First-principles data

Within SevenNet-l3i5+D3(BJ) (machine-learned potential), orthorhombic Ti2N2Se (Cmc2_1, No. 36) (remark: without LO-TO splitting) is found to have a top optical phonon of 791 cm⁻¹.

Within PBE+U, orthorhombic Gd2Fe2CoSi9 (Cmcm, No. 63) is found to have a largest spin moment on one atom of 6.900 μB.

Within GGA-PBEsol, monoclinic TiMoN2O2 (C2/m, No. 12) ((010)-plane biaxial strain: -1%) (remark: doubtful) is found to have a mean electron mass of 1.02 electron masses.

gamma-Ge3N4 was studied in LDA, where its calculated band gap equals 1.88 eV.

Within GGA-PBEsol, AuInCr4S8 (F-43m) (no spin) is found to have a volume of 16.9 Å³ per atom.

Within GGA-PBE, W2MoC3 (P-6m2) (+2% uniaxial strain along [11-20]) is found to have a volume of 10.6 Å³ per atom.

Within r²SCAN, cubic Ba2BiTaS6 (Fm-3m, No. 225) is found to have a calculated band gap of 1.33 eV.

Within GGA-PBEsol, tetragonal SrMgVO4 (I4mm, No. 107) (P = 15 GPa) is found to have a density of states within about 0.2 eV of the Fermi level of 0.300 states/eV per atom, a spin polarisation near the Fermi level of 81.29 % and a largest spin moment on one atom of 0.702 μB.

Within TPSS, monoclinic ordered Mg0.25Cd0.5Hg0.25Se (Cm, No. 8) is found to have a calculated smallest direct gap of 0.770 eV.

Within GGA-PBE, a two-dimensional (2D) nanosheet of ordered GaSe0.5S0.5 is found to have a lowest optical phonon at the zone centre (negative if imaginary) of 60.82 cm⁻¹.

Within GGA-PBE, BaBi2 (P6/mmm) is found to have a density of 7.696 g/cm³, a mean distance to the nearest neighbour of 3.394 Å, a lattice constant a of 5.427 Å, a lattice constant c of 4.698 Å and a mean distance from the Bi site to its 3 nearest neighbours of 3.133 Å.

rhombohedral TaAsCl (R3m, No. 160) (sheared by +3.6% between the [1-100] and [0001] axes) was studied in LDA, where its density of states within about 0.2 eV of the Fermi level equals 0.549 states/eV per atom and its mean Fermi velocity equals 3.577 10⁵ m/s.